DFT results

1. ZrAl2 (P6/mmm, no. 191): DFT (PBEsol) volume 17.7 A^3/atom
2. MnTeF (P3m1, no. 156): r²SCAN+rVV10 (remark: not the ground state) volume 20.1 A^3/atom
3. VNi (P2/m, no. 10): SevenNet-l3i5 (machine-learned potential) volume 11.8 A^3/atom
4. BaCa2O3 (Immm, no. 71): DFT (r2SCAN) volume 16.9 A^3/atom
5. Al2Ni3In (R-3m, no. 166): r²SCAN+rVV10 volume 13.8 A^3/atom
6. MgZr3N (Pmmm, no. 47), external pressure of 8 GPa: hybrid DFT (HSE06) volume 17.8 A^3/atom
7. Cu3Al5 (Amm2, no. 38): AM05 volume 14.0 A^3/atom
8. Ti2GeSi2 (Immm): TM volume 15.1 A^3/atom
9. BaCaAg2As2 (P-3m1, no. 164), -1% equibiaxial strain in (11-20): LDA+SOC volume 22.7 A^3/atom
10. ZrTi2Ru (P4/mmm, no. 123): TM volume 17.0 A^3/atom
11. Mg2ZnO3 (P4/nmm, no. 129): PET-OMat-S (machine-learned potential) volume 9.8 A^3/atom
12. CaRuN (P42/mmc, no. 131): DFT (PBEsol) volume 15.4 A^3/atom